Calculated properties

GaBiO4 (Cmmm) was studied in Slack's formula on r²SCAN's elastic constants, where its Slack-model lattice thermal conductivity κL at 300 K equals 11.7 W/(m·K). Within Slack's formula on r²SCAN+rVV10's elastic constants, Sn2Ba3 (P43212) is found to have a Slack-model lattice thermal conductivity κL at 300 K of 1.4 W/(m·K).